Computed values

crystal  symmetry  case  expt.  functional  remark  result
CSi2O6  C2  -  -  LDA  doubtful  directionally averaged hole effective mass (harmonic mean) 2.801 mₑ
calcium zinc oxide (CaZn<sub>3</sub>O<sub>4</sub>)  R3m  -  -  PBE  -  directionally averaged hole effective mass (harmonic mean) 1.027 mₑ
ordered YTa<sub>0.5</sub>Nb<sub>0.5</sub>O<sub>4</sub>  C2  biaxially strained by -1% in the (001) plane  -  PBEsol  -  directionally averaged hole effective mass (harmonic mean) 1.775 mₑ; strain energy E<sub>s</sub> 2.072 meV atom⁻¹; average in-plane stress (σ<sub>xx</sub> + σ<sub>yy</sub>)/2 (tensile > 0) -2.525 GPa
Mg3Zn5O8  Pm  +1% uniaxial strain along [001]  -  PW91  -  directionally averaged hole effective mass (harmonic mean) 0.754 mₑ
lanthanum bismuth aluminum oxide (LaBiAl<sub>2</sub>O<sub>6</sub>)  Imm2  -  -  PBEsol  doubtful  directionally averaged hole effective mass (harmonic mean) 2.149 mₑ
tin diiodide  -  isolated sheet, cell parameters taken from GeI<sub>2</sub>  -  LDA  -  directionally averaged hole effective mass (harmonic mean) 0.693 mₑ
ordered Sn<sub>0.2</sub>Si<sub>0.8</sub>C  I-4m2  -  -  GFN1-xTB (tight binding)  -  directionally averaged hole effective mass (harmonic mean) 0.791 mₑ
Al<sub>2</sub>ZnSiO<sub>6</sub>  P-3m1  -  -  PBE+D3(BJ)  -  directionally averaged hole effective mass (harmonic mean) 1.369 mₑ
vanadium tin oxide (VSnO<sub>4</sub>)  Pnc2  -  -  rSCAN  doubtful: the gap is so narrow that the bands may be inverted  directionally averaged hole effective mass (harmonic mean) 1.587 mₑ
scandium copper indium oxide (ScCu<sub>2</sub>InO<sub>4</sub>)  C2/m  biaxially strained by -4.5% in the (010) plane  -  LDA+U  doubtful  directionally averaged hole effective mass (harmonic mean) 1.750 mₑ
hafnium zirconium titanium oxide (HfZrTiO<sub>6</sub>)  P3m1  -  -  PBEsol  -  directionally averaged hole effective mass (harmonic mean) 0.704 mₑ
ordered Zr<sub>0.25</sub>Ti<sub>0.75</sub>O<sub>2</sub>  P-4m2  biaxially strained by -2.4% in the (110) plane  -  GFN1-xTB (tight binding)  doubtful  directionally averaged hole effective mass (harmonic mean) 1.270 mₑ
ordered Mg<sub>0.5</sub>Zn<sub>0.5</sub>SnO<sub>3</sub>  R3  -  -  PBEsol  -  directionally averaged hole effective mass (harmonic mean) 2.003 mₑ; Hill shear modulus 64.34 GPa; VRH-averaged elastic modulus E 169.8 GPa; elastic tensor component C<sub>11</sub> 290.3 GPa; elastic tensor component C<sub>12</sub> 136.3 GPa
calcium hydride iodide  -  isolated sheet, cell parameters taken from CaHBr  -  r2SCAN+D3(BJ)-ATM+SOC  doubtful  directionally averaged hole effective mass (harmonic mean) 0.510 mₑ
SiGeO4  I41md  -  -  revTPSS  -  directionally averaged hole effective mass (harmonic mean) 1.232 mₑ
H2Cd2SiO5  Imm2  -  -  r2SCAN  -  directionally averaged hole effective mass (harmonic mean) 2.403 mₑ
β-silicon nitride  -  at 5 GPa  -  GFN1-xTB (tight binding)  -  directionally averaged hole effective mass (harmonic mean) 1.658 mₑ
GaPb<sub>3</sub>PO<sub>7</sub>  P6<sub>3</sub>mc  -  -  PBE  doubtful  directionally averaged hole effective mass (harmonic mean) 1.410 mₑ
GaAlP2  P3m1  -  -  PBE+D3  -  directionally averaged hole effective mass (harmonic mean) 0.316 mₑ
Sr2InNbO6  Fm-3m  -  -  mBJ  doubtful  directionally averaged hole effective mass (harmonic mean) 1.512 mₑ
AlB<sub>3</sub>N<sub>4</sub>  Imm2  at 1 GPa  -  revPBE+D3(BJ)  doubtful  directionally averaged hole effective mass (harmonic mean) 1.137 mₑ
ZrSi2O6  C222  at 6 GPa  -  LAK  doubtful  directionally averaged hole effective mass (harmonic mean) 1.709 mₑ
Al6ScInN8  R-3m  -  -  PBE  -  directionally averaged hole effective mass (harmonic mean) 0.701 mₑ
InBi<sub>3</sub>S<sub>3</sub>Se<sub>3</sub>  R3m  biaxially strained by -1% in the (001) plane  -  LDA  -  directionally averaged hole effective mass (harmonic mean) 0.576 mₑ
AgBr  F-43m  +1% biaxial strain in the (001) plane  unstrained AgBr (Fm-3m): hole mass = 0.79 m_e (single crystal, polaron mass; one of two values from band anisotropy, cyclotron resonance)  GFN1-xTB (tight binding)  -  directionally averaged hole effective mass (harmonic mean) 1.246 mₑ; strain energy E<sub>s</sub> 0.360 meV atom⁻¹; average in-plane stress (σ<sub>xx</sub> + σ<sub>yy</sub>)/2 (tensile > 0) 0.187 GPa
yttrium scandium aluminum nitride (Y<sub>3</sub>ScAl<sub>2</sub>N<sub>6</sub>)  Pmmm  -  -  r2SCAN  -  directionally averaged hole effective mass (harmonic mean) 0.361 mₑ
BaHfSi3O9  P-6c2  (0001) biaxial strain, ε_∥ = +1.6%, ε_⊥ = 0  -  mBJ  doubtful  directionally averaged hole effective mass (harmonic mean) 3.687 mₑ
silver copper sulfide  Pnma  +1% [010] uniaxial strain  -  PBE  -  directionally averaged hole effective mass (harmonic mean) 0.527 mₑ; strain energy E<sub>s</sub> 0.455 meV atom⁻¹; applied uniaxial stress (σ > 0 for tension) 0.864 GPa
Tl<sub>3</sub>SbTe<sub>3</sub>  R3m  +3% [1-100]/[0001] shear strain  -  PBE  -  directionally averaged hole effective mass (harmonic mean) 0.486 mₑ; strain energy E<sub>s</sub> 0.360 meV atom⁻¹; shearing stress 0.108 GPa
Sn2HfZrO6  P4/mmm  -  -  r2SCAN  doubtful  directionally averaged hole effective mass (harmonic mean) 0.419 mₑ
MgCd3Se4  Amm2  -  -  PBE  -  directionally averaged hole effective mass (harmonic mean) 0.255 mₑ
ordered In<sub>0.75</sub>Ga<sub>0.25</sub>P  R3m  -1.5% [0001] uniaxial strain  -  LDA  -  directionally averaged hole effective mass (harmonic mean) 0.209 mₑ